DFT results

## Cl6In2LaNa (R3)
MACE-MPA-0 (machine-learned potential) results
formation enthalpy: -1.77 eV per atom

## Al2As3Ga5Sb4 (R3m)
SevenNet-0 (machine-learned potential) results
formation enthalpy: -0.24 eV per atom

## CdMgPbSnTe4 (P2/m)
DFT-PBEsol results
formation enthalpy: -0.42 eV per atom

## Sr8Ir4CoPt3 (R3m)
DFT-PBEsol results
formation enthalpy: -0.32 eV per atom

## Sb3Sn (I4/mmm)
SevenNet-0 (machine-learned potential) results
formation enthalpy: 0.02 eV per atom

## InSiTi2 (P4/mmm)
DFT-r2SCAN results
formation enthalpy: -0.41 eV per atom

## Sb2S7 (P-1)
PET-OMAD-S+D3(BJ) (machine-learned potential) results
formation enthalpy: -0.11 eV per atom

## C2InSc4Sn (P-6m2)
GAM results
formation enthalpy: -0.22 eV per atom

## Ge2LuO7Sc (C2)
MS1 results
remark: doubtful: it includes the strain energy of another functional's geometry
formation enthalpy: -2.71 eV per atom

## Al3In2P4Sb (Cm)
PET-MAD-S 1.6 (machine-learned potential) results
formation enthalpy: -0.48 eV per atom

## V5CoSi2 (P-4m2)
RPA@r2SCAN results
formation enthalpy: -0.43 eV per atom

## GaLiSTe (P3m1)
SG4 results
remark: doubtful: it includes the strain energy of another functional's geometry
formation enthalpy: -0.35 eV per atom

## CdHgZn4Se6 (P3m1)
LAK results
remark: doubtful: it includes the strain energy of another functional's geometry
formation enthalpy: -0.71 eV per atom

## S5Se2TeTi4 (P3m1)
rev-vdW-DF2 results
formation enthalpy: -1.15 eV per atom

## HNiSe2 (Pmn21)
r2SCAN+rVV10 results
formation enthalpy: -0.21 eV per atom

## Co4Ru3Sn2 (P-3m1)
DFT-PBEsol results
remark: not the ground state
formation enthalpy: 0.23 eV per atom

## AlInSi2Te6 (P312)
rev-vdW-DF2 results
formation enthalpy: -0.22 eV per atom

## AlGaGe2Mn2 (Imma), ferromagnetically ordered
DFT-HSE06 results
remark: doubtful: it includes the strain energy of another functional's geometry
formation enthalpy: 0.06 eV per atom

## BaCu3Mg2 (P4/mmm)
PET-OMat-S (machine-learned potential) results
formation enthalpy: 0.04 eV per atom

## HfSiZr (I4/mmm)
DFT-r2SCAN results
formation enthalpy: -0.69 eV per atom

## CaGe3Ni3O12Si (R-3)
DFT-PBEsol results
remark: doubtful: the cell isn't fully relaxed
formation enthalpy: -1.65 eV per atom

## Cd2PbSe4Zn (P1), ordering with P1 symmetry, 54% of pairs unlike
PET-OMat-S+D3(BJ) (machine-learned potential) results
formation enthalpy: -0.50 eV per atom

## AuBr7Rb2 (I4/mmm)
DFT-HSE06 results
formation enthalpy: -0.92 eV per atom

## In7P6Sb (Cm)
DFT-PBEsol results
formation enthalpy: -0.17 eV per atom

## Rh3Y2Zr2 (R-3m)
MACE-MPA-0 (machine-learned potential) results
formation enthalpy: -0.69 eV per atom

## Ru3Co2Al5 (R-3m)
BEEF-vdW results
remark: doubtful: it includes the strain energy of another functional's geometry
formation enthalpy: -0.65 eV per atom

## MoRu4Al3 (P4/mmm)
DFT-r2SCAN results
formation enthalpy: -0.64 eV per atom

## F7K3Mg2 (I4/mmm)
DFT-PBEsol results
formation enthalpy: -3.23 eV per atom

## MgN2Ti (I-42d)
MS1 results
formation enthalpy: -1.29 eV per atom

## AgHg2MgTe4 (Ama2)
DFT-PBEsol results
formation enthalpy: -0.23 eV per atom

## Hg2P2Ra (P-3m1)
DFT-r2SCAN results
formation enthalpy: -0.40 eV per atom

## La4Ru3Cu (Pmm2)
DFT-PBEsol results
formation enthalpy: -0.12 eV per atom